First-principles data

rhombohedral Cu3SbTe3 in R-3
functional: r2SCAN+rVV10
formation enthalpy: -0.01 eV atom⁻¹

orthorhombic Ti3IrO in Cmcm
functional: r2SCAN
formation enthalpy: -1.60 eV atom⁻¹

orthorhombic CdZn4TeSe4 in Imm2
functional: r2SCAN
formation enthalpy: -0.76 eV atom⁻¹

hexagonal GaZr3N2 in P6_3/mmc
functional: r2SCANh
formation enthalpy: -1.49 eV atom⁻¹

monoclinic Pd5Te6 in C2/m
functional: r2SCAN+rVV10
formation enthalpy: -0.29 eV atom⁻¹

monoclinic Sc2GeTe4 in C2/m
functional: HSE06
formation enthalpy: -1.01 eV atom⁻¹

α-lithium praseodymium tungstate
functional: r2SCAN
formation enthalpy: -2.72 eV atom⁻¹

monoclinic Nd3CuGe3 in C2/m
functional: r2SCAN
formation enthalpy: -0.83 eV atom⁻¹

Mn2Ni2GeSi in Pmc21
functional: r2SCAN
formation enthalpy: -0.42 eV atom⁻¹

HfZnAl in Cmmm
functional: r2SCAN
formation enthalpy: -0.33 eV atom⁻¹

triclinic Y13Cd2 in P-1
functional: r2SCAN+rVV10
formation enthalpy: -0.05 eV atom⁻¹

tetragonal La3Al2O7 in I4/mmm
functional: r2SCAN
formation enthalpy: -3.48 eV atom⁻¹

monoclinic Rb16Li8InAl7H48 in C2/m
functional: r2SCANh
formation enthalpy: -0.35 eV atom⁻¹

monoclinic Ca3La4O9 in Cc
functional: r2SCAN
formation enthalpy: -3.44 eV atom⁻¹

tetragonal Y2Sc2O in P4/mmm
functional: r2SCAN+rVV10
formation enthalpy: -1.24 eV atom⁻¹

HgSbAs in P3m1
functional: r2SCAN+rVV10
formation enthalpy: 0.05 eV atom⁻¹

orthorhombic MgSiAsP in I2_12_12_1
functional: r2SCAN+rVV10
formation enthalpy: -0.46 eV atom⁻¹

rhombohedral LiGa(CO3)2 in R-3
functional: r2SCAN+rVV10
formation enthalpy: -1.83 eV atom⁻¹

rhombohedral Cu4Sn7S16 in R-3m
functional: r2SCAN+rVV10
formation enthalpy: -0.48 eV atom⁻¹

tetragonal Tl-2234 in I4/mmm
functional: r2SCAN
formation enthalpy: -1.81 eV atom⁻¹

triclinic Sc7TaB24O48 in P1
functional: r2SCAN
formation enthalpy: -2.81 eV atom⁻¹

calcium ferrite-type CaAl2O4 in Pnma
functional: HSE06
formation enthalpy: -3.12 eV atom⁻¹
expt.: CaAl2O4 (P21/c): formation enthalpy = -2323 kJ/mol (298 K)

tetragonal ZrSnO3 in I4/m
functional: r2SCAN
formation enthalpy: -2.61 eV atom⁻¹

rhombohedral Y2Ni7
functional: r2SCAN
formation enthalpy: -0.34 eV atom⁻¹

orthorhombic La2RhSi in Amm2
functional: r2SCAN
formation enthalpy: -0.80 eV atom⁻¹

tetragonal Li2CaSnO4 in I-42m
functional: r2SCAN
formation enthalpy: -2.28 eV atom⁻¹

orthorhombic TbSbTe in Pnma
functional: r2SCAN
formation enthalpy: -1.31 eV atom⁻¹

orthorhombic Nb2WMo in Immm
functional: revTPSS
formation enthalpy: -0.06 eV atom⁻¹

delta-yttrium sulfide
functional: r2SCAN
formation enthalpy: -2.40 eV atom⁻¹
expt.: formation enthalpy = -1180 kJ/mol (298 K)

Zr2GeN in P63/mmc
functional: r2SCAN
formation enthalpy: -1.28 eV atom⁻¹

rhombohedral In2Ti5N3 in R-3m
functional: PBEsol
formation enthalpy: -1.35 eV atom⁻¹

orthorhombic MnAl3 in Cmcm
functional: r2SCAN
formation enthalpy: -0.12 eV atom⁻¹
expt.: MnAl3 (phase not stated): formation enthalpy = -15.3 kcal/mol (298 K)